DFT results

| crystal | case | functional | remark | quadrupole coupling C_Q of ¹⁷O [MHz] | field-gradient asymmetry η |
|---|---|---|---|---|---|
| low-density a-InGaZnO4 model with ρ = 5.24 g·cm⁻³ | O atom (bonded to 2 In and 1 Ga at 1.97 to 2.08 Å), non-defective cell, melt-quench realization 6 | DFT-r2SCAN | such values missed their lab check; a learned potential made the glass | 4.80 | 0.23 |